First-principles data

DFT-PBEsol gives Ba2 O6 Pd1 Ti1 [Fm3̄m] a lowest zone-centre optic mode frequency (negative when imaginary) of 129.4 cm-1 and a n_e − n_o of 0.000. HSE06+D3(BJ) gives AlGaSnI6 [R3] (-0.5% uniaxial strain along [1-100]) a lowest zone-centre optic mode frequency (negative when imaginary) of 24.66 cm-1. DFT-PBEsol predicts that Hg3 S1 Se2 [I4̄m2] (using the Cd₃SSe₂ cell parameters) has a lowest zone-centre optic mode frequency (negative when imaginary) of 15.47 cm-1. PET-OMat-S (machine-learned potential) predicts that Hf1 N2 Zn1 [I4̄2d] has a lowest zone-centre optic mode frequency (negative when imaginary) of 128.7 cm-1, a direction-averaged lattice contribution to the thermal conductivity at 300 K of 17.23 W/(m·K), a phonon thermal conductivity perpendicular to the c-axis at 300 K of 16.46 W/(m·K), a c-axis lattice thermal conductivity at 300 K of 18.75 W/(m·K) and an average lattice thermal conductivity of the isotopically pure crystal at 300 K of 18.05 W/(m·K). DFT-r2SCAN predicts that bixbyite Ga₂O₃ (P = 1.5 GPa) has a lowest zone-centre optic mode frequency (negative when imaginary) of 146.1 cm-1, a one-third of the trace of the high-frequency dielectric tensor of 3.903, a directionally averaged long-wavelength refractive index of 1.976 and a n_e − n_o of 0.000. Experiment gives Ga2O3 (C2/m) at ambient pressure an electronic permittivity of 3.7 (from n squared) and a refractive index of 1.93. DFT-PBEsol predicts that Ag2 S2 Se2 Sn1 Zn1 [Fmm2] has a lowest zone-centre optic mode frequency (negative when imaginary) of 35.54 cm-1. DFT-PBEsol predicts that As2 Ga5 N2 Sb1 [R3m] (remark: doubtful: differences from other cells or methods may come from unequal k-meshes, smearings or other settings) has a lowest zone-centre optic mode frequency (negative when imaginary) of 34.08 cm-1. HISS predicts that Ra1 S2 [C2/c] (+0.8% biaxial strain parallel to (001)) has a lowest zone-centre optic mode frequency (negative when imaginary) of 52.64 cm-1.